We ran PBEsol on the band of the La-O stretch of O bonded to Hf and two La (mixed with the Hf-Cl stretch of Cl bonded to Hf; one mode per cell) at the reacting site after the step HfCl4 → HfCl3* + Cl* on bare hexagonal-structure La2O3(0001) slab (1.2 nm² surface cell) (remark: not checked against measurements; other bonds also changed, which the equation doesn't show; the product may have lower forms; less sure, as it couples to atoms that were held) and found that its integrated IR absorption intensity per cell, polarised along the surface normal is 0.6 km/mol.
When the band of the bend of CH bonded to two C and Ru (mixed with the bend of CH bonded to two C; the 3rd highest in wavenumber of 6 such; 3 modes per cell) at the reacting site after the step RuCp2 → Ru(C5H5)* + C5H5* on clean Al(111) (1.1 nm² surface cell) is calculated with PBEsol (remark: not checked against measurements; the product may have lower forms), the integrated IR absorption intensity per cell, polarised along the surface normal is 0.1 km/mol.
We ran HSE06-D3(BJ)//r2SCAN+rVV10 on the reaction Hf* + 4 F* + HI(g) → Hf vacancy + HfF3I(g) + HF(g) at a top Hf atom (originally bonded to 6 F) on amorphous HfOF2 (1.39 nm² supercell) (remark: r2SCAN+rVV10 missed its lab check on which materials etch; one site of one small amorphous model) and found that its overall reaction energy, normalised to the number of atoms removed is 2.77 eV.
We ran one-shot HSE06 on r2SCAN+rVV10 orbitals and geometries on a freestanding (110)-oriented rutile TiO2 (P42/mnm) film 6 cation layers thick (2 × 1 lateral supercell, no passivation, Ba_Ti ×1 and V_O ×1 per 38 Å² cell, dopants in the outermost cation plane) (remark: not checked against measurements; the k-mesh can miss a band edge) and found that its ionization energy (IE) on the side nearer the dopant atoms is 7.06 eV and its VBM depth below the far-side vacuum level is 8.34 eV.
We ran r2SCAN+rVV10 on a free-standing (101) film of 6 cation layers cut from tetragonal (P42/nmc) Hf0.5Zr0.5O2 (indexed on a 3.6 × 3.6 × 5.2 Å cell, Hf and Zr in alternate planes, bare, doped with 1 La for Hf and 1 F for O per 45 Å² cell, dopants in the middle layers) (remark: not checked against measurements; the doped film is only metastable) and found that its shortest interatomic distance between La and F is 3.70 Å and its average bond vector change in regions remote from the dopants is 0.11 Å.
We ran r2SCAN on a Ga atom (bonded to 4 O; 3.48 Å from the defect) at an O vacancy holding one H (charge -1; as H on metal; the missing O was bonded to 1 In, 2 Ga and 1 Zn; nearest metals Ga at 1.8 Å, Ga at 2.2 Å, In at 2.5 Å, Ga at 3.0 Å and Zn at 3.2 Å) in amorphous In-Ga-Zn-O (In:Ga:Zn = 3:2:1) (remark: not checked against measurements; a learned potential made the glass; it may ionize in a larger cell; metals trap two of the electrons, and in HSE06 such forms are almost never as stable as charge +1; includes a lasting rearrangement of the glass; without the cell's charged background, about 0.2 eV higher per unit of positive charge; with the core hole its sign may differ) and found that its ΔEB(Ga 1s, initial state) with respect to the pristine-film Ga average is -0.17 eV and its change in the atom's initial-state Ga 1s binding energy on introducing the defect is -0.09 eV.
We ran harmonic transition-state theory on r2SCAN+rVV10//rev-vdW-DF2 on the reaction Ru(cymene)(chd)* → Ru(cyclo[CH2CHCHCHCHCH])(cymene)* + H* on Ru(10-11) (chd: 1,3-cyclohexadiene, cymene: p-cymene) (remark: the same calculation in rev-vdW-DF2 missed its lab check on barriers; an adsorbate's ring lies on the surface, and has nearly left its metal; a lower path, on which other bonds change too, may exist) and found that its log₁₀(k_−1/s⁻¹), reverse step, per site with θ = 1 for each reacting adsorbate, T = 300 °C is -27.7.
We ran r2SCAN+rVV10 on rescaled rev-vdW-DF2 geometries on atomic O adsorbed as a layer on the Co- and Si-terminated (100) face of CoSi (O at a coverage of 10.3 × 10¹⁸ atoms m⁻²) (remark: the same calculation in rev-vdW-DF2 missed its lab check on pure metals; the slab may have a lower magnetic state; the clean slab may be magnetic; metastable, as a structure with a displaced host atom lies lower) and found that its mean E_ads per O from H2O(g) with release of H2(g), negative for exothermic adsorption is -0.28 eV.
We ran r2SCAN+rVV10 on the reaction Ta-N + HBr → Ta-Br + H-N of one molecule with one Ta-N bond in a-Ta3N5 (reaction at one typical 2.12 Å bond, where the attacked Ta has 6 N ligands and the departing N binds 4 Ta at 88°, 99° and 171° to that bond) (remark: not checked against measurements; a learned potential made the glass; other bonds change too; the search is unsure in glasses with a metal) and found that its pre-reaction complex (PRC) formation energy from the free gas molecule and the empty glass host is 3.88 eV.
We ran a mean-field microkinetic model on rev-vdW-DF2 (worse than guessing on published processes) on thermal atomic layer deposition of TiN from Ti(CH3)Cl3, followed by H2 and then NH3, on the mixed N/Ti-terminated TiN(100) surface (doses: 10 Pa for 2 s then 100 Pa for 10 s then 100 Pa for 10 s, with 5 s purges) (remark: this model missed its lab check; the model lacks some of a nitride's states, so a lack of growth may be false; growth from the precursor alone may be false; the model has no sink for the precursor's carbon, so any that stays limits growth; no growth of TiN; that may be false, as this functional puts deposition too far uphill) and found that its net GPC (N, 100 °C) is 0.00 atoms/nm², its net GPC (Ti, 100 °C) is 0.00 atoms/nm², its net GPC (N, 200 °C) is 0.00 atoms/nm², its net GPC (Ti, 200 °C) is 0.00 atoms/nm², its net GPC (N, 300 °C) is 0.014 atoms/nm² and its net GPC (Ti, 300 °C) is 0.014 atoms/nm².
When a Zr-on-Hf substitution adjacent to a Lu-on-Hf substitution in monoclinic HfO2 (charge 0, spin 1/2, about C1 symmetry, nucleus: O with 2 Hf at 2.11 to 2.21 Å and 1 Lu at 2.25 Å, with the most spin) is calculated with HSE06, the p-projected spin magnetization within the atom's PAW sphere is 0.642 electrons.
We ran r2SCAN ΔSCF on HSE06 geometries on an O atom (bonded to 3 Ga at 1.86 to 1.87 Å; 2.9 Å from the defect's centre; 3.3 Å into the amorphous InGa3Zn2O8 from the interface) at an O vacancy with added F (charge +1; 1.1 Å into the amorphous InGa3Zn2O8 from the interface) in a stack of amorphous HfO2 on amorphous InGa3Zn2O8 (remark: atoms' shifts narrowly missed their lab check; one small model of the interface; includes a wider rearrangement of the stack) and found that its defect-induced shift in the O 1s binding energy of the same atom is 0.81 eV.
When interstitial C in 3C-SiC (F-43m) (net spin 1 μB at charge +1 and 2 μB at charge 0) is calculated with r2SCAN (remark: the spin is unsure), the offset ΔQ of the potential energy curve minima for charge states +1 and 0 is 0.96 amu^½ Å and the max. atomic displacement, +1/0 is 0.06 Å.
When the reaction IrO(acac)* → IrO* + acac* on Ir(100) (acac: acetylacetonate) is calculated with harmonic transition-state theory on RPBE//rev-vdW-DF2 (remark: the barrier may be too low, as DFT didn't follow the whole path), the lg(k_fwd/s⁻¹) at 200 °C is 3.2, the lg(k_fwd/s⁻¹) at 300 °C is 5.0, the lg(k_fwd/s⁻¹) at 400 °C is 6.3 and the log₁₀(k_−1/s⁻¹), reverse step, per site with θ = 1 for each reacting adsorbate, T = 300 °C is -7.9.
We ran G0W0@ωB97X-D3(BJ)//ωB97X-D3(BJ) on gaseous In(allyl) (name: (allyl)indium) (remark: not checked against measurements; a structure keeps a stray imaginary mode) and found that its BE of occupied level 2 (levels counted from the highest, degeneracies grouped) is 8.8 eV, its BE of occupied level 3 (levels counted from the highest, degeneracies grouped) is 12.5 eV, its BE of occupied level 4 (levels counted from the highest, degeneracies grouped) is 12.7 eV, its BE of occupied level 5 (levels counted from the highest, degeneracies grouped) is 13.1 eV, its BE of occupied level 6 (levels counted from the highest, degeneracies grouped) is 14.5 eV and its BE of occupied level 7 (levels counted from the highest, degeneracies grouped) is 15.9 eV.
When an O atom (bonded to 3 Zr at 2.06 to 2.13 Å; 3.1 Å from the defect's centre; 5.5 Å into the amorphous Hf0.5Zr0.5O2 from the interface) at interstitial H (charge -2; spin moment 1 μB; 4.5 Å into the amorphous Hf0.5Zr0.5O2 from the interface) in a stack of amorphous Hf0.5Zr0.5O2 film on amorphous SiO2 is calculated with HSE06 (remark: one small model of the interface; includes a wider rearrangement of the stack), the IAO-derived net atomic charge q(O) in the ground state is -0.76 e.
We ran r2SCAN+rVV10 on the etch step (*Ge)GeH(OH)2 + HCl(g) → *GeH + GeHCl(OH)2(g) (HCl breaking the last Ge-Ge back bond) on Ge(111) surface with each topmost Ge atom bonded to one H atom (cell area 1.25 nm²) (remark: its k-points omit Γ, so the gap may be too wide) and found that its E_HOMO − E_vac of the slab before reaction is -4.74 eV, its energy of the lowest unoccupied state of the initial slab, referenced to vacuum is -3.25 eV and its highest occupied eigenvalue of the reacted slab, referenced to the vacuum level, with no gas-phase products present is -4.69 eV.
When B bound to the Sc vacancy in cubic ScAl (No. 221) (B coordinated by 4 Al and 3 Sc) is calculated with RPBE on rescaled r2SCAN geometries (remark: not checked against measurements; a site further from the vacancy may bind it more), the interstitial B–vacancy binding energy without zero-point correction (positive = attractive) is -0.45 eV and the Eb(B–vacancy) for interstitial B (positive = bound, incl. r²SCAN ZPE) is -0.40 eV.
We ran r2SCAN + one-dimensional multiphonon theory with HSE06 coupling on a P-on-Se substitution in ZnSe (total spin moment of 0 μB in the +1 charge state and 1 μB in the 0 charge state) (remark: one vibration describes it poorly; one charge would lose its carrier to a band; other routes probably dominate; such values missed their lab check badly, and real capture can be far faster) and found that its direct NMP electron capture cross section, 300 K, charge state +1 is 7.2e-18 cm².
We ran a mean-field microkinetic model on r2SCAN+rVV10//rev-vdW-DF2 (worse than guessing on published processes) on ABC-type thermal ALD of IrAl (A = Ir(acac)(CO)2, B = Al(CH3)3, C = H2) on IrAl(110) with Al/Ir termination (doses: 10 Pa for 2 s then 100 Pa for 10 s then 100 Pa for 10 s, with 5 s purges, acac: acetylacetonate) (remark: this model missed its lab check; growth from the precursor alone may be false; the model has no sink for the precursor's carbon, so any that stays limits growth; no growth of IrAl, with solid Al2O3 favoured; that may be false, as this functional puts deposition too far uphill) and found that its net GPC (Ir, 200 °C) is 0.0063 atoms/nm².
We ran rev-vdW-DF2 on the reaction CH2CHCHC* → CHCHCHC* + H* on Pt(111) (remark: not checked against measurements) and found that its reaction energy with each species adsorbed separately is 0.24 eV.
When Ag migration by the vacancy mechanism in V2N (P-31m) (on V's site, paired with a vacancy of V) is calculated with r2SCAN, the net atomic charge of Ag from Bader analysis, lowest-energy state is 0.00 e, the m_Ag, lowest-energy state is 0 μB, the ground-state relaxation volume is 2.0 Å³, the shortest Ag-N distance in the lowest-energy state is 2.20 Å and the shortest Ag-V distance in the lowest-energy state is 2.60 Å.
When an O vacancy with 2 N in place of 2 O beside it near the interface of orthorhombic Hf0.5Zr0.5O2(100) on amorphous Al2O3 (z = 0.0 Å into amorphous Al2O3, with z = 0 at interface 1) is calculated with r2SCAN (remark: one site in one model; involves a charge at which two N have bonded as N2 or its anion; the defect moves or rebonds away from this site; includes a wider rearrangement of the stack; the same calculation in HSE06 missed its lab check), the ε(+2/0) above the valence band of orthorhombic-phase Hf0.5Zr0.5O2 is 2.64 eV.
We ran HSE06 on r2SCAN geometries on an O atom (bonded to 2 In and 1 Ga; 3.12 Å from the defect) at an O vacancy (charge 0; the missing O was bonded to 3 In and 1 Ga; nearest metals In at 2.0 Å, In at 2.1 Å, In at 2.1 Å, Ga at 2.3 Å and Ga at 4.0 Å) in amorphous indium gallium oxide with an atomic In:Ga ratio of 2:1 (remark: such values missed their lab check; a learned potential made the glass; it may ionize in a larger cell) and found that its C_Q (e²qQ/h) of ¹⁷O is 4.61 MHz.